Calculated properties

r²SCAN predicts that C at the P position in Co2YP2 in P-3m1, trigonal (1 in 12) has a N(E) within ~0.4 eV of E_F of 0.639 states/eV per atom. HSE06 predicts that Ni2MgAsO6 in R3, rhombohedral has a N(E) within ~0.4 eV of E_F of 0.172 states/eV per atom, a spin polarisation of the electronic states near the Fermi level of 100 % and a maximum local spin moment of 1.607 μ_B. r2SCAN+rVV10 gives Ni3PtCo2Fe2 in Pmm2, orthorhombic a N(E) within ~0.4 eV of E_F of 0.602 states/eV per atom, a spin polarisation of the electronic states near the Fermi level of -56.44 % and a maximum local spin moment of 3.250 μ_B. r2SCAN+D4 predicts that AuSrBa2 in P4/mmm, tetragonal has a N(E) within ~0.4 eV of E_F of 0.984 states/eV per atom. r²SCAN predicts that a neutral C interstitial in La2ZnSi in P21/m (32-atom cell) has a N(E) within ~0.4 eV of E_F of 0.814 states/eV per atom. HSE06 gives AuAl in P-6m2 a N(E) within ~0.4 eV of E_F of 0.224 states/eV per atom. vdW-DF-C09 predicts that the neutral Ni vacancy in Sn4Ni4Ca3 in I-43m, cubic (33-atom cell) has a N(E) within ~0.4 eV of E_F of 0.634 states/eV per atom. optB88-vdW predicts that the neutral Ti vacancy (next to 2 Al and 10 Ti) in AlTi7 in Fm-3m, cubic (32-atom cell) has a N(E) within ~0.4 eV of E_F of 1.526 states/eV per atom. r²SCAN predicts that Pd at the Ru position in AlNiRuNb in F-43m, cubic (1 in 8) has a N(E) within ~0.4 eV of E_F of 0.865 states/eV per atom. HSE06 predicts that a neutral Se-on-Ta antisite in TaHf2S4Se2 in P3m1, trigonal (36-atom cell) has a N(E) within ~0.4 eV of E_F of 0.168 states/eV per atom. r²SCAN gives the neutral Pt vacancy in PtRh3 in P63/mmc, hexagonal (24-atom cell) a N(E) within ~0.4 eV of E_F of 1.697 states/eV per atom. GGA-PBEsol predicts that Si at the Ga position (next to 4 Cu, 4 Ga and 2 Pd) in Ga8Cu3Pd2 in Cmmm, orthorhombic (1 in 16) has a N(E) within ~0.4 eV of E_F of 0.312 states/eV per atom. GGA-PBEsol predicts that a neutral Ru vacancy in Ta2CrRu in Fm-3m (32-atom cell) has a N(E) within ~0.4 eV of E_F of 0.525 states/eV per atom. TM predicts that Cs at the Ba position in MnYBaS4 in P21/m, monoclinic (1 in 4) has a N(E) within ~0.4 eV of E_F of 0.281 states/eV per atom, a spin polarisation of the electronic states near the Fermi level of 99.07 %, a net spin magnetization integrated over the cell of 15 μ_B and a maximum local spin moment of 3.272 μ_B. WC gives Y at the La position in TiLaPO in P4/nmm, tetragonal (1 in 8) a N(E) within ~0.4 eV of E_F of 0.501 states/eV per atom. r²SCAN gives a neutral Pt-on-Mo antisite in Mo2RhPt in P4/mmm (32-atom cell) a N(E) within ~0.4 eV of E_F of 0.737 states/eV per atom.